Compound	Symmetry	System	Method	V/N [Å³/atom]
Co2RhAl	P4/mmm	-	hybrid DFT (HSE06)	13.0
K2CaPbI6	Fm-3m	-	SCAN	48.2
Ag3Ge	Pmmn	-	DFT (r2SCAN)	17.4
VSn2PtSe8	P3m1	+0.8% uniaxial deformation along [0001]	r2SCAN+rVV10	23.7
TaMnRh6	P4/mmm	-	SevenNet-l3i5 (machine-learned potential)	14.5
ScNb3C2P2	P3m1	+0.5% uniaxial deformation along [1-100]	DFT (PBEsol)	13.7
InGa7Se5S3	P3m1	ε_biax = -4.5% in the (0001) plane	PET-MAD-S 1.6+D3(BJ) (machine-learned potential)	22.2
InSeCl	P3m1	-	optB88-vdW	27.0